DFT results

Task: estimate the vdW-DF2 result for Cd4SeS3 (P-43m).
Answer: ΔE_mix vs. F-43m CdS and F-43m CdSe 5.156 meV/atom